{"formula": "InGaPAs", "sg": "R3m", "xc": "PBEsol", "formation energy per atom [eV/atom]": -0.2}
{"formula": "TaWV2Ge2", "sg": "P4mm", "xc": "PET-MAD-S 1.6 (machine-learned potential)", "formation energy per atom [eV/atom]": -0.2}